## I/Ge(100), coverage 12.5 I nm⁻², adsorbed on the clean p(2×2) buckled-dimer reconstruction, reaction I(g) → I(surface), surface unit cell of 1.28 nm²
RPBE//r2SCAN+rVV10 results
remark: r2SCAN+rVV10 missed its lab check on metals; a lower structure may exist; a rebuilt layer, which a real surface needn't reach
mean reaction energy between zero coverage and this coverage: -1.55 eV

## H-passivated Si(111) slab, one H per top Si atom, with 5.2 HF per square nanometre adsorbed on it, reaction HF(g) → HF(surface, split or whole), surface unit cell of 1.15 nm²
rev-vdW-DF2//r2SCAN+rVV10 results
remark: r2SCAN+rVV10 missed its lab check on metals; a rebuilt layer, which a real surface needn't reach
coverage-averaged reaction energy, 3.5 nm⁻² → this coverage: -1.00 eV

## GaN(0001), with NH2 on three in four of the top Ga atoms and NH3 on the rest, after replacing 2.9 NH2 per nm² by Cl, reaction NH2(surface) + 1/2 Cl2(g) → Cl(surface) + 1/2 N2(g) + H2(g), 1.05 nm² cell
HSE06//r2SCAN+rVV10 results
remark: not checked against measurements; the polar slab has an unscreened field
mean reaction energy between zero coverage and this coverage: -1.01 eV

## Rh(100) + 7.0 I/nm² (adsorbed on the bare surface), reaction 1/2 I2(g) → I(surface), surface unit cell of 1.15 nm²
rev-vdW-DF2//r2SCAN+rVV10 results
remark: r2SCAN+rVV10 missed its lab check; r2SCAN+rVV10's magnetism here may be an artefact
mean reaction energy between zero coverage and this coverage: -2.08 eV
coverage-averaged reaction energy, 3.5 nm⁻² → this coverage: -1.51 eV

## 4H-SiC(0001), with one H on each top Si atom, after replacing 3.1 H per nm² by Cl, reaction H(surface) + 1/2 Cl2(g) → Cl(surface) + 1/2 H2(g), 0.98 nm² cell
RPBE//r2SCAN+rVV10 results
remark: r2SCAN+rVV10 missed its lab check on metals; on the hexagonally stacked one of this polytype's two terraces
mean reaction energy between zero coverage and this coverage: -1.52 eV

## amorphous Al₂O₃ with OH (rearranged, 1.8 HCl adsorbed per nm²), reaction HCl(g) → HCl(surface, split or whole), surface unit cell of 1.11 nm²
RPBE//r2SCAN+rVV10 results
remark: not checked against measurements; a rebuilt layer, which a real surface needn't reach; one patch of a glass that a learned potential made
coverage-averaged reaction energy, 0.9 nm⁻² → this coverage: -0.47 eV

## Ir(100) + 13.6 S/nm² (adsorbed on the bare surface), reaction S(g) → S(surface), surface unit cell of 1.18 nm²
rev-vdW-DF2//r2SCAN+rVV10 results
remark: r2SCAN+rVV10 missed its lab check; a rebuilt layer, which a real surface needn't reach
mean reaction energy between zero coverage and this coverage: -4.38 eV

## O/Si₀.₅Ge₀.₅(100)-p(2×2) (buckled dimers) at 3.3 O nm⁻², from the clean surface, reaction 1/2 O2(g) → O(surface), surface unit cell of 1.23 nm²
r2SCAN+rVV10 results
remark: this method missed its lab check on metals; a rebuilt layer, which a real surface needn't reach; one random arrangement of the alloy
mean reaction energy between zero coverage and this coverage: -4.00 eV
coverage-averaged reaction energy, 1.6 nm⁻² → this coverage: -4.10 eV

## Au(111) + 6.9 O/nm² (adsorbed on the bare surface), reaction H2O(g) → O(surface) + H2(g), surface unit cell of 0.87 nm²
r2SCAN+rVV10 results
remark: this method missed its lab check; a rebuilt layer, which a real surface needn't reach
mean reaction energy between zero coverage and this coverage: 2.29 eV

## Nb(110) + 19.6 N/nm² (adsorbed on the bare surface), reaction NH3(g) → N(surface) + 3/2 H2(g), surface unit cell of 0.92 nm²
RPBE//r2SCAN+rVV10 results
remark: r2SCAN+rVV10 missed its lab check
mean reaction energy between zero coverage and this coverage: -1.13 eV

## hydroxylated bixbyite Y2O3(111), with 3.1 bridging OH per nm², after replacing 2.1 OH per nm² by Br, reaction OH(surface) + HBr(g) → Br(surface) + H2O(g), 1.94 nm² cell
r2SCAN+rVV10 results
remark: not checked against measurements
mean reaction energy between zero coverage and this coverage: -1.02 eV
coverage-averaged reaction energy, 1.0 nm⁻² → this coverage: -0.83 eV

## AlN(10-10), with one NH2 on each top Al and one H on each top N, after replacing 4.3 NH2 per nm² by Br, reaction NH2(surface) + HBr(g) → Br(surface) + NH3(g), 0.93 nm² cell
RPBE//r2SCAN+rVV10 results
remark: not checked against measurements
mean reaction energy between zero coverage and this coverage: -0.78 eV
coverage-averaged reaction energy, 2.2 nm⁻² → this coverage: -0.72 eV

## Cl/ZrN(100) with 4.8 Cl atoms nm⁻² adsorbed on the originally clean surface, reaction Cl(g) → Cl(surface), surface unit cell of 0.84 nm²
RPBE//r2SCAN+rVV10 results
remark: not checked against measurements
mean reaction energy between zero coverage and this coverage: -3.95 eV

## Si–Co–Si-terminated CoSi₂(111) dosed from the pristine state to 16.4 adsorbed N per nm², reaction NH3(g) → N(surface) + 3/2 H2(g), surface unit cell of 1.10 nm²
RPBE//r2SCAN+rVV10 results
remark: not checked against measurements; a rebuilt layer, which a real surface needn't reach; r2SCAN+rVV10's magnetism here may be an artefact
mean reaction energy between zero coverage and this coverage: 0.06 eV